First-principles data

Compound & Space group & Functional & G [GPa] & E [GPa] \\
\hline
FeGa & Pnma & r2SCAN meta-GGA & 34 & 94 \\
Co$_{3}$Ni$_{2}$Pd & C2/m & r2SCAN meta-GGA & 91 & 237 \\
NaLiAl$_{3}$SbTe$_{4}$ & P1 & r2SCAN+rVV10 & 13 & 35 \\
NbRuW17S35 & P3m1 & r2SCAN+rVV10 & 42 & 103 \\
α-ZnMoO$_{4}$ & - & r2SCAN meta-GGA & 28 & 73 \\
Li3Bi3Te2O12 & Ia-3d & DFT (PBEsol) & 51 & 134 \\
KLaNi$_{4}$Si$_{4}$ & P4/mmm & r2SCAN meta-GGA & 33 & 77 \\
Li$_{4}$HgCdSn$_{2}$S$_{8}$ & P1 & r2SCAN+rVV10 & 13 & 34 \\
Pt$_{3}$Ga$_{2}$Si$_{4}$ & I4/mmm & r2SCAN meta-GGA & 33 & 92 \\
YBiSc₂B₄O₁₂ & R3̄ & r2SCAN meta-GGA & 67 & 176 \\
Ag$_{3}$HgRu$_{4}$O$_{12}$ & R3m & r2SCAN meta-GGA & 69 & 178 \\
KPd$_{2}$InGe & P4/nmm & r2SCAN+rVV10 & 16 & 43 \\
LiHgI$_{3}$ & P1 & r2SCAN+rVV10 & 5 & 14 \\
Pd$_{2}$SbAs$_{2}$P & P2/c & r2SCAN meta-GGA & 39 & 102 \\
Ca$_{9}$As$_{2}$Se$_{6}$ & Cmcm & r2SCAN meta-GGA & 20 & 51 \\
Lu2Ni2O7 & Fd-3m & r2SCAN+U & 125 & 316 \\
Ge$_{5}$TeSe$_{4}$ & C2/m & r2SCAN meta-GGA & 44 & 103 \\
MgHg$_{2}$ZnSe$_{4}$ & I$\bar{4}$ & r2SCAN+rVV10 & 17 & 46 \\
TiTa3Ni2 & Fmm2 & r2SCAN meta-GGA & 62.4 & 170 \\
MgCN2 & R-3m & r2SCAN+rVV10 & 27 & 76 \\
CsLa$_{2}$SbTe$_{2}$ & P$\bar{3}$m1 & r2SCAN+rVV10 & 20 & 49 \\
Na$_{2}$Ta$_{5}$N$_{8}$ & P2/m & r2SCAN meta-GGA & 121 & 298 \\
Co$_{5}$Ge$_{2}$Sb & I4/mcm & r2SCAN meta-GGA & 65 & 169 \\
SnNbS$_{3}$ & P$\bar{1}$ & r2SCAN+rVV10 & 19 & 49 \\
Ca3Sc2Ti3O12 & Ia-3d & r2SCAN meta-GGA & 62 & 158 \\
La$_{7}$YZr$_{6}$N$_{14}$ & R$\bar{3}$ & r2SCAN meta-GGA & 113 & 282 \\
Cu2GeO3 & Pma2 & r2SCAN meta-GGA & 15 & 42 \\
Ba3V2O8 & R-3m & r2SCAN meta-GGA & 35 & 92 \\
HfTi$_{2}$C$_{3}$ & P$\bar{3}$m1 & r2SCAN meta-GGA & 189 & 453 \\
TiNiRh$_{2}$ & P4/mmm & r2SCAN meta-GGA & 119 & 305 \\
InSnI$_{3}$ & Pnma & r2SCAN meta-GGA & 6 & 16 \\
Be$_{7}$Al$_{2}$C$_{2}$N$_{4}$ & R$\bar{3}$c & r2SCAN meta-GGA & 158 & 377 \\